Computed values

crystal & theory & shortest C–Al bond length between adsorbate and surface [Å] & shortest C–Ru bond length between adsorbate and surface [Å] & d_max(C-C) within the adsorbate [Å] & longest C-H bond length in the adsorbate [Å] \\
\hline
CH3CHC on Al-terminated RuAl(100) & rev-vdW-DF2 & 1.94 & 2.20 & 1.51 & 1.11 \\